{"formula": "hydroxylated monoclinic HfO2(-111) with 2.3 terminal OH and 2.3 bridging OH per nm²", "case": "one impact of a neutral 50 eV Ar atom, incident along the normal, aimed at a point 0.1 Å from the highest Hf atom, on a line that passes 1.78 Å from O 0.7 Å below the top and 0.10 Å from Hf 1.7 Å below the top, slab at 0 K", "xc": "r²SCAN molecular dynamics", "remark": "the pseudopotentials make the closest collision's repulsion too high; one trajectory, not a mean", "largest depth attained by Ar along the inward normal from the uppermost host atom (negative above it) [Å]": 0.41, "minimum projectile–H distance along the trajectory [Å]": 2.20, "minimum projectile–Hf distance along the trajectory [Å]": 1.38, "minimum projectile–O distance along the trajectory [Å]": 1.98}